Calculated properties

When an Ag substitutional on Ti in MAX-phase Ti2GaN (site fraction 1/16) is calculated with HSE03, the DOS within ~0.4 eV of EF is 0.315 states/eV per atom.
We ran hybrid DFT (HSE06) on a neutral Y interstitial in yttrium iridium germanide YIr4Ge6 [#121] (calculated in a cell of 33 atoms) and found that its DOS within ~0.4 eV of EF is 0.241 states/eV per atom.
When a Pd substitutional on Nb in ferroelectric LiNbO3 (site fraction 1/8) is calculated with r²SCAN-L (remark: doubtful: it includes the strain energy of another functional's geometry), the substitution energy E_sub is 10.22 eV.
We ran DFT (PBEsol) on a neutral Cu-on-Pd antisite defect in MgY3Pd2CuAl2 [#38] (36-atom simulation cell, with respect to the elemental phases) and found that its ΔEf is 1.34 eV.
We ran MACE-MPA-0 (machine-learned potential) on Ti4RuPd intermetallic [#123] and found that its volume is 15.6 Å³/atom.
We ran optB86b-vdW on the (110) surface of NbW2Ge2Si4 [I4mm] (9.2 Å film) and found that its DOS within ~0.2 eV of EF is 0.610 states/eV per atom.
We ran hybrid DFT (HSE06) on a neutral Te-site vacancy (site 3 of 4) in Cd4Hg3Se3Te4 [#8] (calculated in a cell of 42 atoms) and found that its calculated largest gap near EF is 0.654 eV and its calculated ε(lowest unoccupied) − ε(highest occupied) is 0.654 eV.
When a (010) slab of LaPd8In2 intermetallic [#2] (6.2 Å slab) is calculated with hybrid DFT (HSE06), the calculated Eg is 0.00 eV.